Simulation summary

## Nb2AsP [Imm2], (010) surface, 5.1 Å film
LDA results
density of states within about 0.2 eV of the Fermi level: 0.919 states/eV per atom

## monoclinic Al₅Zn₂ [#12]
PBE results
density of states within about 0.2 eV of the Fermi level: 0.378 states/eV per atom

## rhombohedral AgCo [#166], (112̄0) surface, 6.8-Å-thick slab
PBE results
density of states within about 0.2 eV of the Fermi level: 1.077 states/eV per atom
spin polarisation near the Fermi level: -68.81 %
largest spin moment on one atom: 1.874 μB

## orthorhombic NiPtSn₂ [#58], (010) surface, 14.2-Å-thick slab
PBE results
density of states within about 0.2 eV of the Fermi level: 0.517 states/eV per atom

## MoPtS3Se [Pm], sheet, 3 layers
LDA results
density of states within about 0.2 eV of the Fermi level: 0.263 states/eV per atom
largest spin moment on one atom: 0.000 μB

## tetragonal AlNi₃Zn₂ [#123], (101) surface, 5.3-Å-thick slab
PBE results
density of states within about 0.2 eV of the Fermi level: 0.535 states/eV per atom

## orthorhombic PdPtSi₂ [#26], (010) surface, 12.2-Å-thick slab
PBEsol results
density of states within about 0.2 eV of the Fermi level: 0.451 states/eV per atom

## hexagonal PW [#187], (112̄0) surface, 11.2-Å-thick slab
PBEsol results
density of states within about 0.2 eV of the Fermi level: 0.557 states/eV per atom

## Ni2GeSi [Pmn21]
PBE results
density of states within about 0.2 eV of the Fermi level: 0.277 states/eV per atom

## orthorhombic MgPb [#51], (001) surface, 10.7-Å-thick slab
PBEsol results
density of states within about 0.2 eV of the Fermi level: 0.418 states/eV per atom

## monoclinic ordered Hf₀.₅Ti₀.₅Si [#11], (010) surface, 7.4-Å-thick slab
optB86b-vdW results
density of states within about 0.2 eV of the Fermi level: 0.598 states/eV per atom

## La, (101̄0) surface slab, approx. thickness 10 Å, Y instead of the outermost La
PBE results
density of states within about 0.2 eV of the Fermi level: 2.025 states/eV per atom

## cubic EuZn₃ [#225], (110) surface, 4.7-Å-thick slab
PBEsol results
remark: doubtful
density of states within about 0.2 eV of the Fermi level: 0.958 states/eV per atom
spin polarisation near the Fermi level: 37.02 %

## monoclinic Ba₂Si₆Sr [#12]
r2SCAN+D4+SOC results
density of states within about 0.2 eV of the Fermi level: 0.243 states/eV per atom

## AlCo, (100) surface slab, thickness ≈ 8 Å, indices referred to the ordered cell, Ge substituted for the outermost Al
WC results
density of states within about 0.2 eV of the Fermi level: 0.998 states/eV per atom
spin polarisation near the Fermi level: -30.18 %
largest spin moment on one atom: 1.178 μB

## Janus PtSSe, two-dimensional structure, 4L
LDA results
remark: doubtful
density of states within about 0.2 eV of the Fermi level: 0.154 states/eV per atom

## orthorhombic CoP [#62], (100) surface, 7.5-Å-thick slab
LDA results
density of states within about 0.2 eV of the Fermi level: 0.617 states/eV per atom

## MnP-type GeNi, (100) surface, 5.3-Å-thick slab
PBEsol results
density of states within about 0.2 eV of the Fermi level: 0.628 states/eV per atom

## tetragonal AlNiRuTi [#99], (110) surface, 10.7-Å-thick slab
r2SCAN results
density of states within about 0.2 eV of the Fermi level: 0.410 states/eV per atom

## HfMoP [P-62m], (10-10) surface, 12.0 Å film
PBEsol results
remark: doubtful: the k-mesh, or the interpolation on it, may be too coarse
density of states within about 0.2 eV of the Fermi level: 0.553 states/eV per atom

## L12 AuCu₃ [#221]
PBE results
density of states within about 0.2 eV of the Fermi level: 0.274 states/eV per atom

## anti-CdI2-type CTa₂, (101̄0) surface, 8.0-Å-thick slab
r2SCAN results
density of states within about 0.2 eV of the Fermi level: 0.757 states/eV per atom

## trigonal Co₂Fe [#164], (0001) surface, 12.3-Å-thick slab
LDA results
density of states within about 0.2 eV of the Fermi level: 1.482 states/eV per atom
spin polarisation near the Fermi level: -51.24 %
largest spin moment on one atom: 2.289 μB

## Mn2CoAu [P4/mmm], (110) surface, 8.4 Å film
PBE results
remark: not the ground state
density of states within about 0.2 eV of the Fermi level: 0.599 states/eV per atom
spin polarisation near the Fermi level: -29.99 %
largest spin moment on one atom: 3.693 μB

## rhombohedral PbSe₃Sn [#160], two-dimensional structure, number of layers: 1
rev-vdW-DF2 results
density of states within about 0.2 eV of the Fermi level: 0.370 states/eV per atom

## L12 TiZn₃ [#221], (111) surface, 4.5-Å-thick slab
LDA (VWN) results
density of states within about 0.2 eV of the Fermi level: 0.757 states/eV per atom

## cubic AuBe [#198], (001) surface, 11.6-Å-thick slab
RPBE results
density of states within about 0.2 eV of the Fermi level: 0.195 states/eV per atom

## trigonal CNNbV [#156], (112̄0) surface, 5.8-Å-thick slab
PBE results
density of states within about 0.2 eV of the Fermi level: 0.756 states/eV per atom

## In2Bi [P63/mmc], (11-20) surface, 5.4 Å film
PW91 results
density of states within about 0.2 eV of the Fermi level: 0.369 states/eV per atom

## Zr3Ga2 [P4/mbm], (100) surface, 10.9 Å film
PBE results
density of states within about 0.2 eV of the Fermi level: 1.246 states/eV per atom

## trigonal C₂CrMo [#164], (101̄0) surface, 7.3-Å-thick slab
rev-vdW-DF2 results
remark: doubtful
density of states within about 0.2 eV of the Fermi level: 0.544 states/eV per atom

## FeNi, (101) surface slab, slab thickness ca. 10 Å, Miller indices {111} in the underlying cubic lattice, Al substitution at the outermost Fe positions
r2SCAN results
density of states within about 0.2 eV of the Fermi level: 0.519 states/eV per atom
spin polarisation near the Fermi level: -37.35 %
largest spin moment on one atom: 3.009 μB